First-principles data

orthorhombic KRb₂AsCl₃F₃ (Fmm2, #42) was studied in DFT (PBEsol) (remark: doubtful: the cell and its end members may not have kept one structure), where its mixing energy relative to Rb₂KAsF₆ and Rb₂KAsCl₆ in the Fm-3m structure equals 2.064 meV/atom.